Calculated properties

According to r²SCAN, Cu on Zr's site in monoclinic ZrO2 (P21/c) (net spin 1 μB at charge 0 and 0 μB at charge -1) (remark: the spin is unsure) has a generalized coordinate change ΔQ, charge states 0/-1 of 2.54 amu^½ Å and a maximum ionic displacement between the 0 and -1 charge states of 0.24 Å.

According to r2SCAN+rVV10//rev-vdW-DF2, CHCHCCO(ads) → CHCHC(ads) + CO(ads) on Rh(100) (remark: the same calculation in rev-vdW-DF2 missed its lab check) has a barrier height from the adsorbed reactant to the transition state of 0.51 eV.

According to HSE06 ΔSCF on r2SCAN geometries, a metal with a share of the trapped electrons at interstitial H (charge -1; with two electrons trapped on metals) in amorphous oxide of Ga and Zn in the atomic ratio 1:1 (remark: not checked against measurements; a learned potential made the glass; some sites may ionize in a larger cell; most sites include a lasting rearrangement of the glass) has a 1-sigma scatter of the Ga 2p core-electron binding energy shift (ΔCEBE) across 38 sites where the atom concerned is gallium of 0.28 eV and a 1-sigma scatter of the Zn 2p core-electron binding energy shift (ΔCEBE) across 27 sites where the atom concerned is zinc of 0.40 eV.

According to rev-vdW-DF2//r2SCAN+rVV10, the reaction Mg(C2H5)* + F* + Zn(C2H5)2(g) → Mg(C2H5)2* + ZnF(C2H5)(g) at a top Mg atom (originally bonded to 5 F) on (110)-oriented MgF2 surface (1.58 nm² cell) (remark: not checked against measurements) has an energy change on ligand uptake of 2.53 eV.

At the rev-vdW-DF2//r2SCAN+rVV10 level, the reaction TiI2* + 2 F* → Ti vacancy + TiF2I2(g) at a top Ti atom (originally bonded to 4 O and 2 F) on fluorinated anatase TiO2(101) with an F coverage of 10.3 nm⁻² (1.16 nm² cell) (remark: not checked against measurements; a state may be metastable) shows a ΔE_des of the etch product of 2.71 eV.

According to ωB97M-V/SMD//B3LYP-D4, the breaking of the Ge-Si bond in a cluster model of SiGe, GeH2(OH)-SiH3, by HF with H3O⁺ participation in the aqueous phase (3 further explicit waters, etchant at 1 mol/L, its parts already together, direct path with no adduct) (remark: this method missed its lab check) has a relative Gibbs energy of the TS at 25 °C (Ge-F formation, Ge-Si cleavage and 3 H transfers, separated reactants = 0) of 170.1 kJ mol⁻¹ and a G(product complex) − G(separated reactants) at 25 °C of -22.9 kJ mol⁻¹.

According to r²SCAN, Ru interstitial in a-GeSe (charge 0, mean over cells' lowest sites) (remark: a learned potential made the glass) has a Bader charge of Ru of -0.06 e and a total spin magnetic moment of 0.0 μ_B.

At the DD-PBE0 on HSE06 geometries level, tantalum replacing hafnium in ordered Hf0.5Zr0.5O2 (Pc) (polar orthorhombic phase, Hf and Zr in alternate (001) planes, charge 0, spin 1/2, about C1 symmetry, nucleus: Hf with 7 O at 2.03 to 2.27 Å, 3.77 Å from the atom with the most spin) shows a ∫(ρ↑ − ρ↓) dV over the atom's Voronoi cell of 0.005 electrons.

At the PBEsol on r2SCAN+rVV10 geometries level, a shorted capacitor of polar (Pca21) Hf0.5Zr0.5O2 (001) between Ti-ended TiN(111) electrodes (8 cation planes thick, ordered alloy, rock-salt TiN strained to fit the film, abrupt single-domain model, polarization counted from cubic fluorite, with 1/2 O removed and 1/2 F added for each outermost cation at its top interface, polarized away from the top interface) (remark: not checked against measurements; the film became distorted at an interface; the reference film became distorted at an interface; includes any change in the interface's reconstruction) shows an energy change from the stoichiometric interface (relative to O2 and F2 at 0 K, uncorrected) of 0.92 eV per O replaced.

According to LAK on r2SCAN geometries, an O atom (bonded to 1 In, 1 Ga and 1 Zn at 1.91 to 2.44 Å) in amorphous 1:4:1 indium-gallium-zinc oxide (defect-free, quenched sample 3) (remark: such values missed their lab check; a learned potential made the glass) has an oxygen-17 quadrupolar coupling C_Q of 4.92 MHz.

At the r2SCAN with semicore states level, an O atom (bonded to 1 In and 2 Zn at 1.91 to 2.12 Å) in amorphous In-Ga-Zn oxide (In:Ga:Zn = 4:1:1) (defect-free, quenched sample 6) (remark: such values missed their lab check; a learned potential made the glass) shows an oxygen-17 quadrupolar coupling C_Q of 5.20 MHz.

At the optB88-vdW//rev-vdW-DF2 level, CO loss from adsorbed Ir(hfac)(CO)2, Ir(hfac)(CO)2* → Ir(hfac)(CO)* + CO*, on Ir(211) at an B precoverage of 2.2 nm⁻² (1.82 nm² cell, hfac: hexafluoroacetylacetonate) (remark: the same calculation in rev-vdW-DF2 missed its lab check on clean surfaces' barriers) shows a barrier height from the adsorbed reactant to the transition state of 0.23 eV and a transition-state energy relative to the gas-phase reactant of -3.18 eV.

According to r2SCAN on HSE06 geometries, substitutional selenium complexed with substitutional zinc in Si (elemental silicon) (charge +1, spin 1/2, about Cs symmetry, nucleus: Si with 4 Si at 2.35 to 2.36 Å, 3.8 Å from the atom with the most spin, mean of 2 alike, the higher in isotropic coupling's size of 2 such) (remark: probably depends on the cell's size) has a ∫(ρ↑ − ρ↓) dV over the atom's Voronoi cell of 0.018 electrons.

At the r2SCAN+rVV10 level, tetragonal (P42/nmc) HfO2 with Y on 12.5% of the cation sites and compensating vacancies on 3.12% of the O sites (clamped to the polar phase's (001) plane at +2% biaxial strain, in its own lowest orientation, one quasi-random Hf28Y4O62 cell) (remark: the tetragonal cell is distorted, and is tetragonal only on average) shows a CN_eff(Y) of 6.7, an average bond length lav of Y of 2.307 Å, a CN_eff(Hf) of 6.4, an average bond length lav of Hf of 2.132 Å, a CN_eff(O) of 3.3 and an average bond length lav of O of 2.149 Å.

According to RPBE at r2SCAN's lattice, antisite silicon on the hafnium sublattice complexed with antisite silicon on the hafnium sublattice in HfSiO4 (hafnium orthosilicate) (I41/amd) (charge +2, C1 symmetry, local vibrational mode: the highest of 4 found about its light atoms, in a phonon gap) (remark: its lab check passed, but had no case like this; further local modes may be missing) has a harmonic frequency ω of 735 cm-1.

According to harmonic transition-state theory on optB88-vdW//rev-vdW-DF2, HCOOH* → HCO* + OH* on the Ru(0001) surface with 1.3 (Cp) nm⁻² preadsorbed (1.59 nm² cell) (remark: the same calculation in rev-vdW-DF2 missed its lab check on clean surfaces' barriers; any barrier to entering the layer is left out) has a log10(reaction probability per collision from the gas) at 300 °C, site blocking by the layer ignored of 0.0.

According to finite-field PBEsol, those unreacted O-H bonds that were held in place (4 per cell) around the step O-H* + SiMe3Cl → O-SiMe3* + HCl on (-111) facet of monoclinic HfO2 hydroxylated to 2.3 terminal and 2.3 bridging OH sites per nm² (1.3 nm² cell) (remark: not checked against measurements; the product may have lower forms; each bond is taken as a local mode) has a total infrared stretching intensity after the reaction step, polarised perpendicular to the surface of 72 km/mol.

At the r2SCAN+rVV10 level, the reaction O-ZrCl3* + H2O → O-ZrCl2(OH)* + HCl (co-reactant's ligand exchange; following O-H* + ZrCl4 → O-ZrCl3* + HCl; the grafted Zr is bonded to one O and two OH of the surface) on hydroxylated α-Al2O3(0001), with 15.3 bridging OH per nm² (1.37 nm² cell) (remark: this method missed its lab check on barriers) shows a ΔE‡ relative to the adsorbed reactants of 0.78 eV, a transition-state energy relative to the separated reactants of -0.02 eV, a backward activation energy from the adsorbed product complex of 0.15 eV and an overall activation energy (maximum energy increase from any state to any later state, including desorption) of 1.20 eV.

According to HSE, Ru_W + H adatom pair in a suspended 2H-WSe2 monolayer (remark: the same atoms are lower as another defect; such sites, shapes and spins missed their lab check) has a total magnetic moment (spin only) in charge state 0 of 1 μ_B, a d_min(Ru–Se) in charge state 0 of 2.40 Å, a Bader (QTAIM) charge of the Ru atom, q = 0 of 0.23 e, a d_min(H–Se) in charge state 0 of 1.50 Å, a h_H above the outer atomic plane (q = 0) of 1.15 Å and a Bader (QTAIM) charge of the H atom, q = 0 of -0.12 e.

At the r²SCAN level, an O atom (bonded to 2 In and 1 Ga; 3.13 Å from the defect) at an O vacancy (charge 0; the missing O was bonded to 3 In and 1 Ga; nearest metals Ga at 1.8 Å, In at 2.0 Å, In at 2.0 Å, In at 2.8 Å and In at 3.6 Å) in amorphous oxide of In and Ga in the atomic ratio 1:2 (remark: not checked against measurements; a learned potential made the glass; with the core hole its sign may differ) shows an O 1s binding energy shift without final-state effects, relative to the O average in the defect-free film of -0.11 eV and an initial-state O 1s core-level shift (CLS) from the same atom's binding energy in the pristine structure of 0.02 eV.

At the PBE0-D3(BJ)//ωB97X-D3(BJ) level, the gas-phase reaction SiCl4 + CH3SH → SiCl3SCH3 + HCl shows a ΔH of reaction at 298 K of 19.9 kJ mol⁻¹.

According to r²SCAN, a titanium interstitial defect in ordered In0.25Al0.75As (P-43m) (an ordered alloy) has a net atomic charge of Ti from Bader analysis, defect charge state +4 of 1.49 e, a net atomic charge of Ti from Bader analysis, defect charge state +3 of 1.38 e, a net atomic charge of Ti from Bader analysis, defect charge state +2 of 1.18 e and a net atomic charge of Ti from Bader analysis, defect charge state +1 of 0.96 e.

At the ωB97X-D3(BJ) (ωB97X-V for some structures) level, the post-reaction complex of the abstraction ReF6 + CH3 → ReF5 + CH3F in the gas phase (triplet) shows an entropy change from the isolated reactants at 298 K and 1 bar of -117.2 J/(mol K).

At the r²SCAN level, Tl-doped InGaZnO4 (R3m, 25% of Zn sites substituted, 3.1×10²¹ cm⁻³) (crystal with Ga and Zn in separate layers, periodic array of neutral dopants, at the undoped r2SCAN lattice, no spin-orbit coupling) (remark: not checked against measurements; its carriers are neither clearly free nor bound) shows a calculated energy gap change due to doping, between the band edges of host character of -0.324 eV.